Calculated properties

- rutile-structured TiO2 with 2 aluminum substituted for titanium and 1 missing oxygen atom per 24 formula units, lowest arrangement found, stress-free, space group Amm2, the ideal rutile cell's axes a ≤ b: LDA (remark: the same calculation in r2SCAN+rVV10 missed its lab check; functionals disagree on whether it's polar; the cell is polar, so this may be a frozen ferroelectric's response; undoped rutile TiO2 comes out much too soft) frequency of the a-polarised soft phonon 79 cm⁻¹, b-axis soft-mode frequency 79 cm⁻¹, soft-mode frequency (E ∥ c) 71 cm⁻¹, fraction of the a-axis ionic permittivity due to the soft mode 0.10, soft-mode fraction of the ionic dielectric tensor component ε_ion,bb 0.10, soft-mode fraction of the ionic dielectric tensor component ε_ion,cc 0.50
- intermediate of the gas-phase ligand exchange Cu(P(CH3)3)Cp + AlH3 → CuH(P(CH3)3) + AlH2Cp, singlet, with both the old and the new bonds: ωB97X-D3(BJ) Cu–C distance (bond broken in the reaction) 2.22 Å, Cu-C MBO (bond broken on reaction) 0.64, Al–H distance (bond broken in the reaction) 1.69 Å, Al-H MBO (bond broken on reaction) 0.59, Cu–H distance (bond formed in the reaction) 1.66 Å, Cu-H Mayer bond order (bond formed by the reaction) 0.42
- low-density amorphous InGaZnO4 (4.75 g/cm³), In atom (bonded to 6 O; 3.78 Å from the defect) at an O vacancy holding one H (charge +1; as H on metal; the missing O was bonded to 2 Ga and 1 Zn; nearest metals Ga at 1.7 Å, Ga at 1.9 Å, Zn at 2.3 Å, Ga at 3.6 Å and In at 3.8 Å): r2SCAN (remark: not checked against measurements; a learned potential made the glass; without the cell's charged background, about 0.2 eV higher per unit of positive charge; with the core hole its sign may differ) initial-state In 1s core-level shift (CLS) from the mean In binding energy in the defect-free film 0.03 eV, initial-state ΔBE(In 1s) vs. the same atom without the defect 0.16 eV
- amorphous In-Zn-O with In:Zn = 1:3, O atom (bonded to 4 Zn; 3.55 Å from the defect) at an O vacancy holding one H (charge +1; as H on metal; the missing O was bonded to 1 In and 3 Zn; nearest metals Zn at 1.9 Å, Zn at 2.0 Å, In at 2.3 Å, Zn at 2.4 Å and Zn at 3.1 Å): LAK on r2SCAN geometries (remark: such values missed their lab check; a learned potential made the glass) ¹⁷O NMR quadrupolar coupling parameter C_Q 0.97 MHz
- amorphous In-Ga-O with In:Ga = 1:1, O atom (neighbours In at 2.12 Å (which has 4 O), In at 2.19 Å (5 O), In at 2.27 Å (7 O), In at 2.28 Å (5 O); 2.64 Å from the defect) at an O vacancy (charge +1; the missing O was bonded to 2 In and 1 Ga; nearest metals Ga at 2.0 Å, In at 2.1 Å, In at 2.2 Å, Ga at 3.7 Å and In at 3.7 Å): r2SCAN (remark: a learned potential made the glass; this form is never the stable one in HSE06) spin-up minus spin-down s-electron count in the atomic PAW sphere 0.008 electrons, np↑ − np↓ within the atomic PAW sphere 0.060 electrons
- cubic Laves phase LuIr2, r2SCAN structure: r2SCAN ballistic conductance per unit area across the (001) plane 0.354 ×10¹⁵ S/m², ballistic conductance per unit area across the (110) plane 0.339 ×10¹⁵ S/m², ballistic conductance per unit area across the (111) plane 0.340 ×10¹⁵ S/m²
- F-containing a-Al2O3 with 5.4 HF/nm² adsorbed (rearranged structure), 1.11 nm² cell: r2SCAN+rVV10 (remark: a rebuilt layer, which a real surface needn't reach; from a provisional projection; one patch of a glass that a learned potential made) average ICOHP between added F and its bonded Al neighbors (2 in all, at least one more than 0.6 Å above it) -4.61 eV, average F-Al bond order (ICOBI) for added F bonded to 2 Al (at least one of them more than 0.6 Å above the F) 0.33
- (0001) facet of hexagonal wurtzite ZnO hydroxylated to 5.6 bridging OH sites per nm², band of the bend of OH bonded to three Zn (the higher in wavenumber of 2 such; 9 modes per cell), 1.1 nm² cell: PBEsol (remark: not checked against measurements; the slab has an unscreened polarization field; rough, from few k-points) IR intensity per cell summed over both in-plane directions 340 km/mol
- a-Si3N4 slab terminated by NH2 (4.3 nm⁻²) and NH (4.3 nm⁻²), reaction N-H* + SiMe2Cl2 → N-SiMe2Cl* + HCl (SiMe2Cl2 = dichlorodimethylsilane), 1.16 nm² cell, gas at 10 Pa: transition-state theory on rev-vdW-DF2//r2SCAN+rVV10 (remark: not checked against measurements; its edge-sharing tetrahedra may be unusually reactive; one patch of a glass that a learned potential made; other bonds change too; the adsorbed by-product has given its proton to another atom; the slab has a lower form) Ea,des of the gaseous product at 250 °C (Arrhenius) 0.80 eV, log10 of the first-order rate constant for desorption of the gaseous product in s⁻¹ at 250 °C 8.2
- cyclo[C(CH2CH3)CH2CH2CH2CH]* → cyclo[C(CH2CH3)CH2CH2CHCH]* + H* on Al/Ni-terminated NiAl(110): harmonic transition-state theory on RPBE//rev-vdW-DF2 log10(k_rev/s⁻¹) at 300 °C, per site at unit coverages 8.8, base-10 logarithm of the reactive sticking coefficient at 300 °C -17.3
- amorphous Ga2O3, O atom (bonded to 3 Ga; 2.40 Å from the defect) at an O vacancy holding one H (charge -1; as H on metal; the missing O was bonded to 3 Ga; nearest metals Ga at 1.6 Å, Ga at 1.6 Å, Ga at 2.1 Å, Ga at 3.3 Å and Ga at 3.4 Å): r2SCAN (remark: such values missed their lab check; a learned potential made the glass; metals trap two of the electrons, and in HSE06 such forms are almost never as stable as charge +1) ¹⁷O NMR quadrupolar coupling parameter C_Q 5.88 MHz, EFG asymmetry parameter η 0.22
- CH3CHCH2* → CH3CHCH* + H* on the N-terminated ε-TaN(10-11) surface: RPBE//rev-vdW-DF2 (remark: not checked against measurements) ΔrE for separately adsorbed species -0.37 eV
- Pca2₁ Hf0.5Zr0.5O2 with 6.25% Gd on cation sites, compensated by vacancies on 1.56% of O sites, (111) film at -3% biaxial strain, one quasi-random Hf15Zr15Gd2O63 cell, uniform polarization reversal with oxygen crossing the cation planes, through Pbcm: LDA (remark: not checked against measurements) energy barrier to polarisation reversal, ΔEb 108.0 meV per formula unit, ΔE between final and initial polarization states, E_final − E_initial, with dopants kept on their original sites 10.8 meV per formula unit, Ps along c (ΔP/2) 62.5 μC/cm²
- fcc iridium (Fm-3m), migration of the Ge_Ir–V_Ir pair, path: the lowest for long-range travel: RPBE (remark: the same calculation in PBEsol missed its lab check) lowest principal value of the migration dipole tensor, P_saddle − ⟨P_ground⟩ with the ground state averaged over its orientations (positive when it dilates the lattice) 0.6 eV, middle eigenvalue of ΔP = P_saddle − ⟨P_ground state⟩, with ⟨ ⟩ the average over orientations (positive for lattice expansion) 2.8 eV, ΔP_max, largest principal elastic dipole of the transition state after subtracting the orientation-averaged ground-state dipole (positive for dilatation of the crystal) 14.2 eV
- HCHO adsorbed on W(110): rev-vdW-DF2 (remark: this method missed its lab check on binding energies) harmonic ΔG_ads at 200 °C, 10 Pa -1.20 eV, harmonic ΔG_ads at 300 °C, 10 Pa -0.94 eV, harmonic ΔG_ads at 400 °C, 10 Pa -0.68 eV
- amorphous HfO2 with 6.7 OH/nm², HfCl4 adsorbed on a full inhibitor layer of iodoethane (bound by EtI → C2H5* + I*; 1.7 per nm²), 1.19 nm² cell: transition-state theory on ωB97M-V//r2SCAN+rVV10 (remark: not checked against measurements; one patch of a glass that a learned potential made; with estimated vibrations) activation energy for molecular desorption from the Arrhenius equation at 250 °C 1.89 eV, log10[k_des,mol (s⁻¹)] at 150 °C -4.3, log10[k_des,mol (s⁻¹)] at 250 °C 0.0, log10[k_des,mol (s⁻¹)] at 350 °C 2.9
- the aqueous cleavage of the Zr-N bond of Zr(OH)3-NH2 (a cluster model of the oxidised surface of a nitride of Zr) by HF with H3O⁺, 3 further explicit waters, etchant at 1 mol/L, its parts already together, a path on which the metal first binds the new group: ωB97M-V/SMD//B3LYP-D4 (remark: this method missed its lab check; includes the metal's uptake of water; the metal may hold too few waters) electronic complexation energy (reactant complex minus separated reactants) -214.3 kJ/mol, electronic energy of TS1 (Zr–F bond formation) relative to the isolated reactants -191.2 kJ/mol, electronic energy of the pre-cleavage intermediate bearing a new non-water ligand on the metal, referenced to the free reactants -256.4 kJ/mol, electronic energy of the zirconium–nitrogen bond cleavage transition state (TS2) referenced to the infinitely separated reactants -219.3 kJ/mol, electronic energy of the product complex relative to the isolated reactants -261.6 kJ/mol
- N on O's site in amorphous In-Ga oxide (In:Ga = 1:5), at an O site originally bonded to Ga at 1.87 Å, Ga at 1.94 Å, In at 2.16 Å, Fermi level at the conduction band minimum, against ½N2 and ½O2: HSE06 (remark: a learned potential made the glass; not checked against measurements, and a related check on crystals missed; one site in one model) E_form, charge state -1 2.89 eV
- dimer-reconstructed Si(100)-(2×1) surface with each dimer atom capped by one H, etch step (*Si)SiF3 → *SiF + SiF2(g) (SiF2 leaving; once the site has reacted with 2 HF), 1.18 nm² cell: ωB97M-V//r2SCAN+rVV10 with a CCSD(T) cluster correction (remark: r2SCAN+rVV10 missed its lab check on barriers) Ea 2.34 eV, reverse barrier from the adsorbed products 0.58 eV, highest overall barrier between any state and a later state, with the desorption step counted 2.34 eV
- stepped 4H-SiC(0001) surface with bilayer steps, H-terminated except at the reaction site, reaction CH3* + H* → CH4(g) (recombinative desorption) at an atom of a step's edge and the lower terrace's nearest (C-CH3 and Si-H), 2.62 nm² cell: RPBE//r2SCAN+rVV10 (remark: not checked against measurements; a state with two lone dangling bonds may have a lower, spin-polarized form) energy change of reaction, final state = separated products 1.79 eV, ΔE_rxn (adsorbed products, before desorption) 1.85 eV, E_des of the gaseous product -0.07 eV
- clean (10-10)-oriented AlN surface, C atom (in C3H9Si; bonded to 3 H and Si; one of 2 alike) of reacted SiMe3Cl (split into C3H9Si (on Al and N) and Cl (on Al)), coverage 1.08 per nm²: r2SCAN on r2SCAN+rVV10 geometries (remark: other products may be lower) atoms-in-molecules (AIM) charge on C in the ground state -0.76 e, Bader charge of C with the core hole (hole charge included) -1.43 e, screening electrons gained by the adsorbate with the core hole (Bader count, which overstates charge transfer) 0.14
- N3≡Ga• dangling bond near the Si3N4/GaN polar-face interfaces, 0.6 Å into the GaN from interface 1, the Ga face, (0001), of GaN against Si3N4, total charge 0, reaction: among the atoms of Ga-H + HF, a step that breaks Ga-H, Ga-F, Si-F and N-H and forms Ga-F and H-H: r2SCAN+rVV10 (remark: one path at one site in one model; a more direct path may be much lower; not checked against measurements) energy of the activated complex (ref. charge-neutral passivated site alone and free HF) 0.53 eV
- bare Cu(111), N atom (bonded to H, and to 3 Cu of the surface) of intact adsorbed NH, coverage 1.14 per nm²: r2SCAN on r2SCAN+rVV10 geometries atoms-in-molecules (AIM) charge on N in the ground state -1.21 e, Bader charge of N with the core hole (hole charge included) -1.23 e, screening electrons gained by the adsorbate with the core hole (Bader count, which overstates charge transfer) 0.83
- amorphous SiO2 with 4.1 OH per nm², reaction O-H* + O-Hf(NEt2)3* → (O)2Hf(NEt2)2* + HNEt2 (later ligand exchange; following O-H* + Hf(NEt2)4 → O-Hf(NEt2)3* + HNEt2; the grafted Hf is bonded to one O of the surface), 1.45 nm² cell: transition-state theory on rev-vdW-DF2//r2SCAN+rVV10 (remark: r2SCAN+rVV10 missed its lab check on barriers; may be largely strain; one patch of a glass that a learned potential made) log10 of the rate coefficient for crossing the barrier, in s⁻¹, at 100 °C 10.4, log10 of the rate coefficient for crossing the barrier, in s⁻¹, at 200 °C 10.8, log10 of the rate coefficient for crossing the barrier, in s⁻¹, at 300 °C 11.1, log10 of the rate coefficient for crossing the barrier, in s⁻¹, at 400 °C 11.3
- amorphous TiO2 with 4.1 OH/nm², reaction C4H9S* → C4H8 + S* + H* at a full inhibitor layer of butanethiol (bound by BuSH + OH* → C4H9S* + H2O; 2.7 per nm²), 1.46 nm² cell: transition-state theory on rev-vdW-DF2//r2SCAN+rVV10 (remark: r2SCAN+rVV10 missed its lab check on layers' densities and losses; one patch of a glass that a learned potential made; other bonds change too; the loss may only thin the layer; with estimated vibrations) log10(r_net / s⁻¹) per site at 150 °C, competing reactions neglected -9.7, log10(r_net / s⁻¹) per site at 250 °C, competing reactions neglected -5.4, log10(r_net / s⁻¹) per site at 350 °C, competing reactions neglected -2.5, log10(r_net / s⁻¹) per site at 450 °C, competing reactions neglected -0.4
- amorphous Ga-Zn oxide (Ga:Zn = 1:1), Zn atom (bonded to 5 O; 3.78 Å from the defect) at interstitial H (charge -1; as H on metal; nearest metals Zn at 1.7 Å, Zn at 1.9 Å, Ga at 2.4 Å, Ga at 3.2 Å and Zn at 3.3 Å): LAK on r2SCAN geometries (remark: such values missed their lab check; a learned potential made the glass; usually not the lowest form at this charge; the sign means little, as η is near 1) ⁶⁷Zn quadrupole coupling C_Q (eQV_zz/h) -15.2 MHz
- hcp Ru(0001) / 7 atomic planes of Ta-terminated rock-salt TaN(111) / hcp Ru(0001) junction, listed from the bottom up, matched at 4:3:4 surface cells, strained by up to 0.3%, each crystal's close-packed rows turned from the last one's by 30° then 30°: RPBE (remark: the same calculation in r2SCAN missed its lab check; an idealized interface) work of adhesion Wad of the interface between TaN and the top Ru layer 5.08 J m⁻²
- monoclinic ZrO2(-111) with a bridging hydroxyl coverage of 4.5 OH/nm², reaction O-H* + (O)2Zr(C5H5)(NMe2)* → (O)3Zr(C5H5)* + HNMe2 (later ligand exchange; following O-H* + ZrCp(NMe2)3 → O-Zr(C5H5)(NMe2)2* + HNMe2 and then O-H* + O-Zr(C5H5)(NMe2)2* → (O)2Zr(C5H5)(NMe2)* + HNMe2; the grafted Zr is bonded to three O of the surface), 1.33 nm² cell: r2SCAN+rVV10 transition-state interatomic distance of the H–N bond made in the reaction 1.43 Å, d(O–H) at the TS (bond cleaved) 1.16 Å, transition-state interatomic distance of the Zr–N bond broken in the reaction, smaller of two values 2.39 Å, transition-state interatomic distance of the Zr–N bond broken in the reaction, larger of two values 3.41 Å, lower bound on the imaginary frequency of the transition state 816 cm⁻¹
- the gas-phase reaction SiCl3(NMe2) → SiCl3 + NMe2: a collision-limit estimate on ωB97M-V//PBE0-D3(BJ) (remark: not checked against measurements) log10 of the upper limit to the high-pressure-limit rate constant (s⁻¹) at 200 °C -25.7, log10 of the upper limit to the high-pressure-limit rate constant (s⁻¹) at 300 °C -17.8, log10 of the upper limit to the high-pressure-limit rate constant (s⁻¹) at 400 °C -12.3
- layered hexagonal phase of AlN containing magnesium at 16.7% and tantalum at 8.33% of the cation sites, constrained to stay flat, clamped to the wurtzite phase's (0001) plane at -3% biaxial strain, one quasi-random Al36Mg8Ta4N48 cell: HSE06 on r2SCAN+rVV10 geometries (remark: not checked against measurements) ΔE relative to the wurtzite film 561.3 meV per formula unit
- gas-phase reaction AgCl(vtms) → AgCl + SiMe3(vinyl), vtms: vinyltrimethylsilane: a collision-limit estimate on r2SCAN-D4//PBE0-D3(BJ) (remark: not checked against measurements) log10 of the upper limit to the high-pressure-limit rate constant (s⁻¹) at 200 °C 1.7, log10 of the upper limit to the high-pressure-limit rate constant (s⁻¹) at 300 °C 4.6, log10 of the upper limit to the high-pressure-limit rate constant (s⁻¹) at 400 °C 6.6
- TiN(100) (bare) versus OH-terminated a-SiO2 at 4.1 per nm², initial uptake of (cyclopentadienyl)indium with no inhibitor, precursor at 10 Pa: transition-state theory on optB88-vdW//r2SCAN+rVV10 (no better than guessing on published processes) (remark: r2SCAN+rVV10 missed its lab check on sticking probabilities; first steps on ideal surfaces, not a film's selectivity; one patch of a glass that a learned potential made; the limits are for a further step that takes 1 s or no time; the reference surface relaxed to a lower form; the slab has a lower form; this approach missed its lab check on selectivity; uptake on TiN(100) may be too low) lower limit of the base-10 logarithm of the rate of uptake on TiN(100) relative to that on SiO2 at 150 °C -2.9, lower limit of the base-10 logarithm of the rate of uptake on TiN(100) relative to that on SiO2 at 250 °C -4.9, lower limit of the base-10 logarithm of the rate of uptake on TiN(100) relative to that on SiO2 at 350 °C -6.3, log10 of the TiN(100)/SiO2 uptake rate ratio, upper limit, at 150 °C 0.2, log10 of the TiN(100)/SiO2 uptake rate ratio, upper limit, at 250 °C 0.1, log10 of the TiN(100)/SiO2 uptake rate ratio, upper limit, at 350 °C 0.0